Formula, Space group, System, Theory, Remark, Electron effective mass m* [mₑ]
Ba3SSe2, Immm, "+3% shear, axes [001] and [100]", TASK, doubtful, 0.43
sodalite-type Sr4Al6O12Te, -, -, rMS-RPBEl, -, 0.40
C4H6N4O3S2, P-1, -1% biaxial strain parallel to (100), r2SCAN+D4, doubtful, 3.28
CaGeAs2, I-42d, -, DFT-r2SCAN, -, 0.44
GaSeF, P63mc, -, DFT-HSE06, -, 0.09
Rb3NbO4, I-42m, +3% biaxial strain in the (100) plane, DFT-PBEsol, -, 0.58
Ag2ZnSiTe4, I-4, -, DFT-r2SCAN, -, 0.11
C3H5N3O8, Cmc21, -0.5% biaxial strain parallel to (001), r2SCAN+rVV10, doubtful, 6.42
C10H12N2O8S2, P-1, -, rVV10, doubtful, 5.02
ordered SnSe0.5Te0.5, Cm, -1% uniaxial deformation along [100], r2SCAN+rVV10, -, 0.17
Ba2PbTe3, P-3m1, -, DFT-PBEsol, -, 0.24
SnSeO, P31, "+1% equibiaxial strain in (0001), other strain components zero", DFT-PBEsol, -, 0.24
C10H10Br4N2Zn, P21/c, lattice fixed to that of C10H10Cl4N2Zn, r2SCAN+D3(BJ), -, 3.35
Pb2AlTaO6, R-3, -, mBJ, -, 1.24
RbCd4P2As, R-3m, -, DFT-r2SCAN, doubtful: the gap is so narrow that the bands may be inverted, 0.04
CaTiN2O8, P-3, -, LDA+U, doubtful, 4.78
HgBe4SSe4, R3m, -, DFT-r2SCAN, -, 0.31
C4Br4S3, P-1, pressure: 2 GPa, GLLB-SC, doubtful, 1.39
SrAl2TiO6, R32, lattice fixed to that of SrAl2ZrO6, optB88-vdW, -, 1.37
monoclinic ferrocene (C10H10Fe), -, -, r2SCAN+D3(BJ), doubtful, 3.21
Rb2LaInO4, P2/m, -, vdW-DF-cx, -, 0.32
C6H4ClN3, P-1, -, PBEsol+D3(BJ), doubtful, 4.02
KGaBr6, P1, -, DFT-PBEsol, doubtful, 1.96
CsCl-type strontium telluride, -, -, rMGGAC, -, 0.38